According to hybrid DFT (HSE06), mariinskite (beryllium chromite) has a magnetic moment of 0.00 μB per atom.
According to r2SCAN+U, Mg3CoV4P16O48 in P2 has a density of 3.05 g/cm³ and an energy above competing phases of 9 meV/atom.
According to DFT (r2SCAN), the (121) surface of MoNiP6 in C2/m (remark: perhaps lowered by a distortion) has a surface energy of 0.80 J/m².
According to DFT (r2SCAN), a (001)-oriented surface of YPd intermetallic in Pnma has a surface energy of 1.22 J/m².
At the DFT (r2SCAN) level, the lanthanum iron boride LaFeB4 in Pbam shows a formation energy of -0.38 eV per atom.
According to DFT (r2SCAN), Hf3Pd5In intermetallic in P4/nmm has a shear modulus of 45 GPa and a Young's modulus of 123 GPa.
According to DFT (PBEsol), KSc3Zr2Os2Ir2Au2 in P4/mmm has a bulk modulus of 110 GPa.
At the DFT (r2SCAN) level, a (012)-oriented surface of nickel palladium silicide NiPd2Si3 in Pnma (spin-paired calculation) shows a work function of 4.68 eV.
According to DFT (r2SCAN), CsSc2Zr14Ga4Si10Sb2 in Cmmm has a shear modulus of 61 GPa and a Young's modulus of 152 GPa.
According to DFT (r2SCAN), the tungsten rhenium carbide W3Re2C4 in P63/mmc has a formation energy of -0.13 eV per atom.
At the DFT (r2SCAN) level, the (332) surface of tetragonal Fe2B in I4/mcm shows a work function of 4.62 eV. In the lab, Fe2B (I4/mcm) shows a work function of 3.3 eV.
According to r2SCAN+rVV10, copper aluminum ditelluride (CuAlTe2) in I-42d has a bulk modulus of 59 GPa.